[r2SCAN] Sc3AgC (Imma): total magnetic moment per atom = 0.0 Bohr magnetons per atom
[r2SCAN+U+rVV10] Co2(SeO3)Cl2 (P21/m): total magnetic moment per atom = 0.0 Bohr magnetons per atom
[r2SCAN+rVV10] Ce2CsCuTe4 (No. 63): total magnetic moment per atom = 0.0 Bohr magnetons per atom
[r2SCAN+U] CaNi2O4 (I41/amd): total magnetic moment per atom = 0.3 Bohr magnetons per atom